compound & symmetry & case & method & remark & result \\
\hline
zincblende Si₀.₅Ge₀.₅ & No. 216 & Znᵢ defect, an ordered alloy, net spin 1 μB at charge +1 and 0 μB at charge 0 & HISS & this method missed its lab check & (+/0) charge transition level above the VBM 0.77 eV; (+/0) charge transition level below the CBM 0.58 eV \\
elementary step C₂H₄* → 2CH₂* on the Cu(111) surface & - & - & RPBE//rev-vdW-DF2 & not checked against measurements & ΔE_rxn (species adsorbed separately) 1.90 eV \\
aqueous cleavage of the Ge-H bond of GeH(GeH3)2-H (a cluster model of germanium) by HF2⁻ with NH4⁺ & - & 3 further explicit waters, etchant at 1 mol/L, its parts already together, direct path with no adduct & ωB97M-V/C-PCM//B3LYP-D4 & this method missed its lab check; ωB97M-V's barriers for Ge and SiGe are far above those from measured etch rates & Gibbs free energy barrier at 25 °C (largest rise from the reactants or any preceding minimum) 146.0 kJ/mol; common logarithm of the transition-state theory (TST) rate per bond per second with 1 molar pre-associated etchant at 25 °C -12.8 \\
gaseous RuI2 & - & name: ruthenium diiodide & ωB97M-V//ωB97X-D3(BJ) & - & Ru 4d character of the excess-electron orbital in the relaxed anion 64 %; Ru 5s character of the excess-electron orbital in the relaxed anion 28 %; I 5p character of the excess-electron orbital in the relaxed anion 7 %; r_rms (added-electron orbital, anion at its optimized geometry) 1.6 angstrom \\
amorphous In-Zn oxide (In:Zn = 1:5) & - & O atom (neighbours Zn at 1.94 Å (which has 4 O), Zn at 2.00 Å (4 O), Zn at 2.09 Å (5 O), In at 2.17 Å (5 O)), defect-free, quenched sample 2 & r²SCAN & not checked against measurements; a learned potential made the glass & initial-state oxygen 1s core-electron binding energy minus its mean value in the film without defects 0.20 eV \\
an isolated pair of neutral Cd and Ba atoms & - & lowest electronic state found, relative to the separate atoms & scalar-relativistic LDA & not checked against measurements & interaction energy ΔE_int at 2.4 Å 2.039 eV; interaction energy ΔE_int at 2.6 Å 1.035 eV; interaction energy ΔE_int at 2.8 Å 0.514 eV; interaction energy ΔE_int at 3 Å 0.216 eV; interaction energy ΔE_int at 3.25 Å -0.093 eV; interaction energy ΔE_int at 3.5 Å -0.227 eV \\
monoclinic hafnium oxide & No. 14 & Wᵢ defect, charge +3, spin 1/2, about C1 symmetry, nucleus: W with 7 O at 2.03 to 2.28 Å and 1 Hf at 2.52 Å, part of the defect and with the most spin & DD-PBE0 on HSE06 geometries & transition-metal guests' couplings missed their lab check; much of the isotropic part may be the PAW potential's error; the PAW potential made test molecules' isotropic parts too large; the orbital term is left out, and may be large; the isotropic part lacks core polarization & ¹⁸³W Fermi contact coupling a_iso -48.5 MHz \\
wurtzite GaN with Ca on 16.7% of the cation sites and Ti on 16.7% of the cation sites & - & (0001) film at -2% biaxial strain, one quasi-random Ga32Ca8Ti8N48 cell & r2SCAN+rVV10 & - & cell volume per cation 24.17 Å^3; c/a ratio 1.651; mean internal coordinate u 0.3757; mean in-plane stress (tensile positive) -6.1 GPa \\
amorphous In-Ga-Zn oxide (In:Ga:Zn = 3:2:1) & - & Zn atom (bonded to 4 O; 3.87 Å from the defect) at an O vacancy holding one H (charge -1; as H on metal; the missing O was bonded to 2 In and 1 Zn; nearest metals In at 2.0 Å, Zn at 2.3 Å, In at 2.5 Å, Ga at 2.8 Å and Ga at 3.4 Å) & r²SCAN & such values missed their lab check; a learned potential made the glass; it may ionize in a larger cell; metals trap two of the electrons, and in HSE06 such forms are almost never as stable as charge +1 & C_Q(⁶⁷Zn) 24.1 MHz; quadrupolar asymmetry parameter ηQ 0.33 \\
amorphous InGaZnO4 of low density (4.75 g/cm³) & - & O atom (bonded to 2 In and 1 Ga; 2.92 Å from the defect) at interstitial H (charge +1; as a hydroxyl; nearest metals In at 2.5 Å, In at 2.5 Å, Zn at 2.6 Å, In at 2.7 Å and In at 2.7 Å) & LAK on r2SCAN geometries & such values missed their lab check; a learned potential made the glass & nuclear quadrupole coupling constant C_Q of ¹⁷O 3.91 MHz \\
attack of H₃PO₄(aq) that breaks the Si–N bond of Si(NH₂)(OH)₂-NHSiH₃ (a cluster representing silicon nitride) & - & 3 further explicit waters, etchant at 1 mol/L, associative path & ωB97M-V/C-PCM//B3LYP-D4 & this method missed its lab check; probably overstates the barrier, as another protonated group would leave first; ωB97M-V's Si-N barriers are far below those from measured etch rates & Gibbs free energy barrier at 25 °C (largest rise from the reactants or any preceding minimum) 39.6 kJ/mol; per-bond log10 TST rate (rate in s⁻¹) for 1 M etchant at T = 25 °C 5.9 \\
amorphous GaZnO_x (Ga/Zn = 1/2) & - & O vacancy (charge +1; the missing O was bonded to 1 Ga and 2 Zn; nearest metals Ga at 1.9 Å, Zn at 2.2 Å, Zn at 2.3 Å, Zn at 3.3 Å and Zn at 3.4 Å) & HSE06 on r2SCAN geometries & not checked against measurements; a learned potential made the glass; this form is never the stable one in HSE06 & standard deviation of the full EPR spectrum due to In, Ga and H hyperfine splittings 56.6 mT; RMS field spread σB of the whole In, Ga and H EPR hyperfine pattern about its center of gravity (largest single-nucleus contribution excluded) 1.8 mT; PR_spin (fraction of cell, ≈160 atoms) 0.038 \\